Compound & Space group & Case & Functional & Remark & ¹⁸³W anisotropic HFCC (A∥ − A_iso)/2 [MHz] \\
\hline
HfZrO4 (HZO) & Pc, No. 7 & C–W defect pair (C(O)–W(Hf)), polar orthorhombic phase, Hf and Zr in alternate (001) planes, charge -1, spin 1/2, on the O site with 1 Hf and 2 Zr at a mean 2.11 Å, about C1 symmetry, nucleus: W with 1 C at 1.79 Å and 5 O at 2.02 to 2.35 Å, part of the defect and with the most spin & r²SCAN on HSE06 geometries & transition-metal guests' couplings missed their lab check; the orbital term is left out, and may be large; the isotropic part lacks core polarization; in a test radical the isotropic part was over 25% off the all-electron value & -24.6 \\
InGaZnO4 (IGZO) & P2/m, No. 10 & W substitutional on In (W(In)), Ga and Zn ordered in rows, charge +2, spin 1/2, on the In site with 6 O at a mean 2.19 Å, about Ci symmetry, nucleus: W with 6 O at 1.92 to 2.04 Å, part of the defect and with the most spin & DD-PBE0 on HSE06 geometries & transition-metal guests' couplings missed their lab check; sensitive to the k-mesh; the orbital term is left out, and may be large; the isotropic part lacks core polarization & -33.2 \\